Calculated properties

When the reaction Ru(tmm)(CO)3 → Ru(tmm)(CO)2* + CO* (Ru(tmm)(CO)3 = tricarbonyl(trimethylenemethane)ruthenium) at a full inhibitor layer of diethyl sulfide (bound by Et2S → C4H9S* + ½ H2; 2.7 per nm²) on pristine Cu(111) (supercell area of 1.48 nm²) is calculated with r2SCAN+rVV10 (remark: the inhibitors move aside, over an unknown barrier), the QTAIM charge of the reacting Cu atom at the transition state is 0.11 e, the QTAIM charge of the reacting Ru atom at the transition state is 0.62 e and the QTAIM charge of the reacting C atom at the transition state is 0.65 e.

When the ligand transfer O* + NbF5 → O-NbF4* + F*, which hands F to a top Cu atom (originally bonded to 1 O) on bare (111) facet of Cu2O (cell area 1.24 nm²) is calculated with r2SCAN+rVV10, the Bader atomic charge of the reacting copper atom in the transition-state structure is 0.69 e, the Bader atomic charge of the reacting oxygen atom in the transition-state structure is -1.09 e, the Bader atomic charge of the reacting niobium atom in the transition-state structure is 2.96 e and the Bader atomic charge of the reacting fluorine atom in the transition-state structure is -0.71 e.